β-silicon nitride (P63/m, hexagonal), Zr_Si, neutral, 1e20 defects/cm³, averaged over directions
functional: r2SCAN + T-matrix and Boltzmann transport
remark: this method missed its lab check; may not be converged in the phonon mesh; this method makes the pure crystal's conductivity far too high
Δ(1/κ) at 300 K: 9.9 m K/kW